{"formula": "4H-SiC:Bi (P63mc, [Bi] = 1.3×10²¹ cm⁻³, 2.78% of C sites)", "case": "periodic neutral impurity centers of 3m symmetry, hexagonal site with a first shell of 4 Si, pristine r2SCAN lattice vectors, non-SOC calculation", "xc": "DFT (r2SCAN)", "remark": "not checked against measurements; another form is close in energy, and other methods may prefer it; the valence band edge is ill-defined", "calculated mean energy of the second-lowest majority-spin impurity band in the gap (above the valence band edge) [eV]": 0.63, "calculated bottom of the second-lowest majority-spin impurity band in the gap (above the valence band edge) [eV]": 0.25, "calculated top of the second-lowest majority-spin impurity band in the gap (above the valence band edge) [eV]": 0.920, "filling of the second-lowest majority-spin impurity band in the gap [%]": 100, "share on Bi of the second-lowest majority-spin impurity band in the gap [%]": 30, "percentage of the second-lowest-energy majority-spin dopant-induced gap band residing on atoms next to bismuth [%]": 15}